First-principles data

| crystal | space group | case | method | remark | result |
|---|---|---|---|---|---|
| Y2AuPd | Fm-3m | - | optB88-vdW | - | mean density of states in a window of roughly ±0.2 eV centred on EF 0.710 states/eV per atom; mean Fermi velocity ⟨vF⟩ 5.351 10⁵ m/s |
| rhombohedral CrB3 | R-3m, No. 166 | - | DFT (r2SCAN) | doubtful: the average over energy may be far from the value at the Fermi level itself, and can even change the other way | mean density of states in a window of roughly ±0.2 eV centred on EF 0.162 states/eV per atom |
| Ru2Rh | C2/c | - | DFT (r2SCAN) | - | mean density of states in a window of roughly ±0.2 eV centred on EF 0.851 states/eV per atom; direction-averaged ρλ 6.661 10⁻¹⁶ Ω m² |
| tetragonal CuPd2 | I4/mmm, No. 139 | using the PtPd2 cell parameters | revTPSS | - | mean density of states in a window of roughly ±0.2 eV centred on EF 1.226 states/eV per atom; mean Fermi velocity ⟨vF⟩ 3.072 10⁵ m/s |
| hexagonal MgScAu2 | P6_3/mmc, No. 194 | - | vdW-DF | - | mean density of states in a window of roughly ±0.2 eV centred on EF 0.686 states/eV per atom |
| orthorhombic TiNiAl4 | Amm2, No. 38 | - | HISS | - | mean density of states in a window of roughly ±0.2 eV centred on EF 0.351 states/eV per atom |
| tetragonal Zr4Al | I4/m, No. 87 | - | PBEsol+SOC | - | mean density of states in a window of roughly ±0.2 eV centred on EF 1.267 states/eV per atom |
| CaCu2Al3 | P6/mmm | - | PBEsol+D3(BJ) | - | mean density of states in a window of roughly ±0.2 eV centred on EF 0.271 states/eV per atom |
| trigonal Ge5Si2C | P3m1, No. 156 | - | TASK | - | mean density of states in a window of roughly ±0.2 eV centred on EF 0.053 states/eV per atom |
| rhombohedral Zr2Pt3Al | R-3m, No. 166 | - | WC | - | mean density of states in a window of roughly ±0.2 eV centred on EF 1.093 states/eV per atom |
| cubic RuCu3 | Pm-3m, No. 221 | - | DFT (LDA) | doubtful | mean density of states in a window of roughly ±0.2 eV centred on EF 0.888 states/eV per atom; mean Fermi velocity ⟨vF⟩ 2.785 10⁵ m/s |
| SrCu4P2 | R-3m | on the lattice of BaCu4P2 | optB88-vdW | - | mean density of states in a window of roughly ±0.2 eV centred on EF 0.219 states/eV per atom |
| orthorhombic V5Pb | Cmmm, No. 65 | - | DFT (r2SCAN) | - | mean density of states in a window of roughly ±0.2 eV centred on EF 0.861 states/eV per atom |
| cubic Li2IrIn | F-43m, No. 216 | - | AM05 | - | mean density of states in a window of roughly ±0.2 eV centred on EF 0.309 states/eV per atom; mean Fermi velocity ⟨vF⟩ 8.064 10⁵ m/s |
| TiMoN | P4/mmm | - | DFT-PBEsol | - | mean density of states in a window of roughly ±0.2 eV centred on EF 0.826 states/eV per atom; mean Fermi velocity ⟨vF⟩ 3.919 10⁵ m/s; VRH shear modulus G 103.3 GPa; polycrystalline Young's modulus (Hill) 275.6 GPa; C11 360.5 GPa; C12 278.5 GPa |
| hexagonal Nb4ZnAlC2 | P-6m2, No. 187 | - | DFT (LDA) | - | mean density of states in a window of roughly ±0.2 eV centred on EF 0.452 states/eV per atom |